Simulation summary

At the PBEsol level, a V_Sc^0 center in tetragonal Sc2FeAl4Si2 (space group I4/mmm) (36-atom cell) (remark: doubtful: it relaxed to a cell whose proportions differ from the given one's by over 8%) shows a density of states within about 0.4 eV of the Fermi level of 0.464 states/eV per atom.
At the r2SCAN+SOC level, monoclinic CaIrNi (space group C2/m) shows a density of states within about 0.4 eV of the Fermi level of 0.696 states/eV per atom.